Calculations on ordered TaMo$_{0.5}$W$_{0.5}$Ir$_3$Co$_3$ (space group Imm2, No. 44) with vdW-DF-cx (remark: doubtful: the result may owe much to the strain of another method's geometry) yield a density of states within about 0.4 eV of the Fermi level of 0.757 states/eV per atom.
With DFT-r2SCAN, we obtain for a neutral La-on-Ga antisite (LaGa) (5-fold site) in LaRhGa$_3$ (space group I4mm, No. 107) (25 atoms/cell) a density of states within about 0.4 eV of the Fermi level of 0.524 states/eV per atom.
With TM, we obtain for a neutral La self-interstitial (La$_{i}$) in CaLa$_2$Zn (space group P4/mmm, No. 123) (32 atoms/cell) a density of states within about 0.4 eV of the Fermi level of 1.197 states/eV per atom.
With DFT (LDA), we obtain for Sc$_3$FeAg$_2$ (space group Cmmm, No. 65) a density of states within about 0.4 eV of the Fermi level of 0.816 states/eV per atom.